DFT results

Q: What does r2SCAN meta-GGA give for AgMoSbO6 in P-31c?
A: The V_zz(Ag) is 2.18 ×10²¹ V/m², the η of the EFG at Ag is 0.00, the V_zz(Mo) is 3.89 ×10²¹ V/m², the η of the EFG at Mo is 0.00, the modulus of the molybdenum nuclear quadrupole coupling e²Qq/h is 2.07 MHz and the max. NQR freq. (Mo) is 0.620 MHz.

Task: estimate the r2SCAN+rVV10 result for rhombohedral TiTa4S10 in No. 160.
Answer: V_zz(Ti) -5.36 ×10²¹ V/m², η of the EFG at Ti 0.00, modulus of the titanium nuclear quadrupole coupling e²Qq/h 32.0 MHz and max. NQR freq. (Ti) 6.85 MHz

Task: estimate the r2SCAN meta-GGA result for tetragonal BaCuAuSn2 in No. 119.
Answer: V_zz(Ba) -0.27 ×10²¹ V/m², η of the EFG at Ba 0.00, modulus of the barium nuclear quadrupole coupling e²Qq/h 1.56 MHz, max. NQR freq. (Ba) 0.779 MHz, V_zz(Cu) -1.02 ×10²¹ V/m² and η of the EFG at Cu 0.00

Task: estimate the r2SCAN+U result for LiMnGeO4 in Imma.
Answer: V_zz(Li) 0.083 ×10²¹ V/m², η of the EFG at Li 0.45, modulus of the lithium nuclear quadrupole coupling e²Qq/h 0.081 MHz, max. NQR freq. (Li) 0.042 MHz, V_zz(Mn) -3.29 ×10²¹ V/m² and η of the EFG at Mn 0.91